Computed values

[Boltzmann equation in the hybrid HSE06] Ca6ZrO8 (Fm-3m): off-diagonal share of the lattice thermal conductivity at 600 K in an HSE06 BTE calculation = 17.04 %, HSE06 Boltzmann-transport lattice thermal conductivity anisotropy (highest/lowest direction) at 600 K = 1.00, phonon thermal conductivity κph in the direction where it is lowest, from the Boltzmann equation with HSE06 at 600 K = 3.52 W/m-K, average fractional linewidth Γ/ω at T = 600 K from the HSE06 phonon BTE = 4.98 %, average lattice thermal conductivity at 600 K (HSE06) = 3.52 W/m-K